amorphous InGaZnO4 of low density (4.75 g/cm³), O atom (bonded to 3 In and 1 Zn at 1.99 to 2.19 Å), defect-free, quenched sample 6 | r2SCAN (remark: such values missed their lab check; a learned potential made the glass) | quadrupole coupling C_Q of ¹⁷O 2.74 MHz | field-gradient asymmetry η 0.34